DFT results

Formula  System  Theory  Remark  Interaction potential at an internuclear distance of 0.5 Å [eV]  Interaction potential at an internuclear distance of 0.6 Å [eV]  Interaction potential at an internuclear distance of 0.7 Å [eV]  Interaction potential at an internuclear distance of 0.8 Å [eV]  Interaction potential at an internuclear distance of 0.9 Å [eV]  Interaction potential at an internuclear distance of 1 Å [eV]
Sc–Zn pair (neutral atoms, isolated)  ΔE = E_pair − ΣE_atom, lowest electronic state identified  scalar-relativistic LDA  not checked against measurements  1126.6  591.5  336.8  205.6  130.7  84.15